- SrSnS3 (space group P6_3mc): r2SCAN (remark: doubtful) effective mass of electrons 0.71 m₀
- cubic perovskite CsCaBr3 (space group Pm-3m): LAK effective mass of electrons 0.35 m₀
- YAlO3 (space group Imma): LDA (VWN) effective mass of electrons 0.78 m₀
- CdTe, under 1 GPa pressure: GLLB-SC effective mass of electrons 0.09 m₀; vs measured: CdTe (F-43m) at ambient pressure: electron mass = 0.11 m_e (298 K)
- InScAsCl (space group R3m), under 4 GPa pressure: rev-vdW-DF2 effective mass of electrons 1.25 m₀
- Ga2Al3N5 (space group R3m), under +4.5% shear between [11-20] and [1-100]: PBEsol effective mass of electrons 0.24 m₀
- Al2PAs (space group Cm): r2SCAN (remark: doubtful) effective mass of electrons 0.32 m₀
- BiLaO3 (space group Pmm2): WC effective mass of electrons 0.38 m₀
- CdSnO2 (space group P4mm), at 1 GPa: r2SCAN+rVV10 effective mass of electrons 0.33 m₀
- In4Ga3AlN8 (space group Pm), under +4.5% shear between [001] and [010]: PBE effective mass of electrons 0.07 m₀
- Bi2Sb2S3Te3 (space group R3m), +2% biaxial strain in the (001) plane: r2SCAN+D3(BJ) effective mass of electrons 0.26 m₀
- spinel Si3N4: GLLB-SC effective mass of electrons 0.41 m₀; vs measured: Si3N4 (amorphous): electron mass = 0.5 m_e (film, approximate value)
- Pb3HfTi2O9 (space group P4mm): PBEsol (remark: doubtful: it relaxed to a cell whose proportions differ from the given one's by over 8%) effective mass of electrons 0.79 m₀
- Zn6CN2Te (space group Pmn2_1), (100) in-plane biaxial strain of +2.4%: PBE effective mass of electrons 0.13 m₀
- SnBr4 (space group P2_1/c), under 4 GPa pressure: GLLB-SC effective mass of electrons 0.54 m₀
- HfSnS4 (space group Imma): PBE+rVV10L effective mass of electrons 0.18 m₀
- Zr3Si3N8 (space group R-3m): WC effective mass of electrons 0.49 m₀
- Ba2AlSbO6 (space group P4/mmm): PBEsol effective mass of electrons 0.23 m₀
- Cd2AgBiO4 (space group Pmc21): PBEsol effective mass of electrons 0.69 m₀
- K2BiCPO7 (space group P2_1/m): optB88-vdW effective mass of electrons 1.06 m₀
- HfSiGeO6 (space group P2): PBE effective mass of electrons 0.66 m₀
- GaAl2N3 (space group P3m1), (10-10) in-plane biaxial strain of -0.75%: PBE effective mass of electrons 0.24 m₀
- Sn2HfZrO6 (space group R3m): TASK effective mass of electrons 0.44 m₀
- Y2AlGaO6 (space group R3): PBE effective mass of electrons 0.42 m₀